r2SCAN shifted to the HSE06 gap gives TaP₂O₇ [#4] a refractive index at 589 nm (at 40° from a) of 1.67, a refractive index at 589 nm (along b) of 2.03 and a refractive index at 589 nm (at 23° from c) of 2.21. r2SCAN+rVV10 shifted to the HSE06 gap gives C18H16ClNO [P21] a refractive index at 589 nm (along b) of 1.74, a refractive index at 589 nm (at 29° from c) of 1.77 and a refractive index at 589 nm (at 30° from a) of 1.96.